Computed values

oxygen vacancy near the interface of nitridation-treated SiO2 on the polar surfaces of 4H-SiC, nitrided SiO2/4H-SiC(0001) interface 1 (Si face), 3.0 Å into the a-SiO2, site coordinated by 2 Si / TASK (remark: one site in one model; a lower state of another sort isn't counted; the same calculation in HSE06 missed its lab check) / Fermi level above the 4H-SiC VBM at which charge states +2 and 0 have equal formation energy: 0.46 eV